Calculated properties

[DFT (r2SCAN)] Co6Pt18BP3 (P4/mmm, #123): maximum atomic magnetic moment μ_max = 2.41 Bohr magnetons, saturation magnetization = 0.49 T, abs(P(EF)) = 13 %, E(lowest non-FM order) − E(FM) = 29 meV per magnetic atom
[r²SCAN+U] FeVSi2O6 (Pbcn, #60): atomic volume = 11.3 Å³/atom
[DFT (r2SCAN)] La3AsSe3 (R3c), neutral Se vacancy: vacancy-induced change in total magnetic moment = 0.00 Bohr magnetons
[DFT (r2SCAN)] ThAu2Al2 (P4/nmm): crystal density = 11.22 g cm⁻³, formation energy with respect to competing phases = -75 meV atom⁻¹, crystal binding energy relative to isolated atoms = 4.77 eV/atom, N(EF) = 0.36 per eV per atom
[DFT (r2SCAN)] Zr4Si4As2SeS (P4/nmm): elongation of the crystal's equilibrium form = 1, equilibrium crystal shape (ECS) flatness = 8.87, percentage of total facet area from the dominant form in the equilibrium morphology = 82 %, average surface energy γ_avg of the Wulff particle = 0.38 J m⁻², sphericity of the Wulff shape = 0.47
[DFT (r2SCAN)] CrMnB3 (Cmcm, #63): formation energy from the elements = -0.06 eV/atom
[DFT (r2SCAN)] Mg3Pd (P63/mmc, #194): calculated Eg = 0.00 eV
[r²SCAN with independent particles and HSE06's gap, at 589 nm] Al15Ti8IrO40 (P1, #1), gap: HSE06, wavelength: 589, thickness: 500: refractive index n at 589 nm (below the direct band gap) = 2.03, double refraction at 589 nm (if that is longer than the direct-gap wavelength) = 0.149
[derived from HSE06, and from the study of self-trapping (r²SCAN, with the carrier's self-interaction removed), with any spin-orbit correction] SnNbO4 (Cm, #8): calculated Eg (incl. any SOC shift) − STH level depth = 0.37 eV
[DFT (r2SCAN)] BaPrRu4Si2As2 (P4/mmm): incompressibility = 104 GPa
[DFT (r2SCAN)] Sr2Ta2O7 (Cmcm): incompressibility = 141 GPa
[r²SCAN+rVV10] CsTl3F4 (P4/nmm, #129): magnetization M = 0.00 μB/atom